{"formula": "4H-SiC", "case": "Se incorporated on the C sublattice, 4H, C(h) site, neutral defect, directionally averaged", "xc": "PBEsol (partly with r2SCAN force constants) + T-matrix and Boltzmann transport", "remark": "the same calculation in r2SCAN missed its lab check; from a small supercell, whose images affect the defect strongly", "lattice thermal conductivity at 300 K (1e17 defects/cm³) [W/(m K)]": 421, "lattice thermal conductivity at 300 K (1e18 defects/cm³) [W/(m K)]": 393, "lattice thermal conductivity at 300 K (1e19 defects/cm³) [W/(m K)]": 296, "lattice thermal conductivity at 300 K (1e20 defects/cm³) [W/(m K)]": 154}
{"formula": "a-InGaZnO (In:Ga:Zn = 10:1:1)", "case": "O atom (of a hydroxyl; neighbours In at 2.12 Å (which has 6 O), In at 2.27 Å (5 O), In at 2.31 Å (6 O); H at 1.002 Å; 1.0 Å from the defect) at interstitial H (charge +1; as a hydroxyl; nearest metals In at 2.7 Å, In at 2.7 Å, In at 2.8 Å, In at 2.8 Å and In at 2.9 Å), 1 eV smearing, energy calibration from the experimental ZnO peak position", "xc": "r2SCAN with half a core hole", "remark": "such values missed their lab check; a learned potential made the glass", "onset of the O K-edge absorption (where the cross-section reaches 0.25 Mb) [eV]": 532.92, "centroid of the O K-edge absorption (over 528 to 548 eV) [eV]": 540.13, "peak energy of the O K-edge absorption (1st of 2 peaks) [eV]": 534.4, "peak energy of the O K-edge absorption (2nd of 2 peaks) [eV]": 541.0}
{"formula": "bond-breaking step HCOOH* → HCOO* + H* on bromine-precovered molybdenum (110), 5.3 Br nm⁻²", "case": "1.12 nm² of surface per periodic cell", "xc": "r2SCAN+rVV10//rev-vdW-DF2", "remark": "not checked against measurements; the layer rearranges into a higher form than its reference, and a lower one may exist", "reaction energy (each species adsorbed separately) [eV]": -1.11}
{"formula": "amorphous Si3N4 with 4.3 NH2 and 4.3 NH per nm²", "case": "dicarbonyl(cyclopentadienyl)(ethyl)ruthenium adsorbed on a full inhibitor layer of acetic acid (bound by AcOH + NH2* → C2H3O2* + NH3; 4.3 per nm²), 1.16 nm² cell", "xc": "rev-vdW-DF2//r2SCAN+rVV10", "remark": "not checked against measurements; one patch of a glass that a learned potential made; the slab has a lower form", "molecular adsorption energy (negative if bound) [eV]": -0.73}
{"formula": "cubic Cu", "sg": "Fm-3m, No. 225", "case": "suspended (111)-oriented film, 0.83 nm in thickness,, thickness 4 ML, temperature 300 K, current direction [10-1]", "xc": "RPBE on rescaled r2SCAN geometries", "remark": "not checked against measurements", "ballistic conductance per width [G₀/nm]": 12.8, "ballistic conductance per cross-sectional area [×10¹⁵ S/m²]": 1.16, "ratio to the bulk's ballistic conductance per area": 1.04, "ratio to the bulk's conductivity (at the same constant relaxation time)": 0.982}
{"formula": "AbA BcB stacking state of parallel-aligned bilayer H-MoTe2", "case": "biaxial strain of -4%, stacking sequence read from the bottom up, capital letters denote anions", "xc": "HSE06 on r2SCAN+rVV10 geometries", "remark": "not checked against measurements", "theoretical band gap [eV]": 1.29}
{"formula": "beta-Mo2N", "case": "relaxed using the r2SCAN functional", "xc": "HSE06", "remark": "the lattice has imaginary phonons at 295 K in one or more functionals", "product ρλ of resistivity and mean free path (constant mean free path, along a) [×10⁻¹⁶ Ω m²]": 8.22, "product ρλ of resistivity and mean free path (constant mean free path, along c) [×10⁻¹⁶ Ω m²]": 8.99, "product ρλ of resistivity and mean free path (constant mean free path, from the conductivity's mean over directions) [×10⁻¹⁶ Ω m²]": 8.46}
{"formula": "low-density a-InGaZnO4 (ρ = 4.75 g/cm³)", "case": "Zn atom (bonded to 4 O; 3.51 Å from the defect) at interstitial H (charge -1; as H on metal; nearest metals Ga at 1.6 Å, Ga at 3.3 Å, Zn at 3.5 Å, Zn at 3.5 Å and Ga at 3.6 Å)", "xc": "r2SCAN", "remark": "such values missed their lab check; a learned potential made the glass; usually not the lowest form at this charge; includes a lasting rearrangement of the glass", "quadrupole coupling C_Q of ⁶⁷Zn [MHz]": 18.2, "field-gradient asymmetry η": 0.75}
{"formula": "Se-site Cl in free-standing GaSe single layer", "xc": "HSE06", "remark": "such sites, shapes and spins missed their lab check", "net spin moment (charge -1) [μB]": 0.0, "distance from the Cl atom to its nearest neighbour, Ga (charge -1) [Å]": 2.25, "Bader charge of the Cl atom (charge -1) [e]": -0.66}
{"formula": "aniline adsorbed on hydroxylated monoclinic HfO2(-111), with 2.3 terminal OH and 2.3 bridging OH per nm²", "case": "intact molecule, surface coverage 0.76 nm^-2", "xc": "RPBE-D3//r2SCAN+rVV10", "remark": "not checked against measurements", "adsorption energy (negative if bound) [eV]": -1.49}
{"formula": "NMe3 adsorbed on bare C54-TiSi2(001)", "case": "intact molecule, surface coverage 0.64 nm^-2", "xc": "r2SCAN+rVV10", "remark": "the thin slab distorts; the surface is metastable, as it has a lower form", "shortest bond from adsorbate N to surface Ti [Å]": 2.40, "largest change in C-N bond length on adsorption [Å]": 0.030}
{"formula": "clean (010)-oriented NiSi surface (Pnma convention, b shorter than a and c)", "case": "F atom (in CF2; bonded to C; one of 2 alike) of reacted CF3 (split into CF2 (on Si) and F (on Si)), surface coverage 0.89 nm⁻²", "xc": "RPBE ΔSCF on r2SCAN+rVV10 geometries", "remark": "not checked against measurements; the thin slab distorts; the surface is metastable, as it has a lower form; other products may be lower", "core-level F 1s binding-energy shift (relative to F bonded to H in gaseous HF, after adding the adsorbate-free surface's work function) [eV]": -3.86}
{"formula": "hexagonal Ru", "sg": "P6_3/mmc, No. 194", "case": "substitutional Li atom", "xc": "LAK + defect scattering theory", "residual resistivity in the dilute limit (averaged over directions) [μΩ cm per at.%]": 6.38}
{"formula": "dissociation of WCl2 into WCl and Cl in the gas phase", "xc": "B2GP-PLYP-D3(BJ)//ωB97X-D3(BJ)", "remark": "not checked against measurements; a ground state's spin is unsure", "bond dissociation energy at 0 K [eV]": 4.59}
{"formula": "cubic cobalt silicide CoSi2", "sg": "Fm-3m, No. 225", "case": "O atoms randomly occupying interstitial sites, 2.9 defects per 100 lattice sites, static lattice, directionally averaged", "xc": "r2SCAN + Kubo-Greenwood on PBEsol geometries", "remark": "not checked against measurements", "residual resistivity [μΩ cm]": 27.6, "residual resistivity per defect concentration [μΩ cm per % of sites]": 9.5}
{"formula": "c-Si", "case": "S–Sn defect pair (S_Si–Sn_Si), spin-polarized, total moment 1 μB at charge state +1 and 0 μB at charge state 0", "xc": "DD-r2SCAN", "remark": "such values missed their lab check", "vertical emission energy if radiative (electron capture at charge +1) [eV]": 0.21, "vertical photoionization energy (electron release from charge 0) [eV]": 0.25, "vertical emission energy if radiative (hole capture at charge 0) [eV]": 0.90, "vertical photoionization energy (hole release from charge +1) [eV]": 0.94}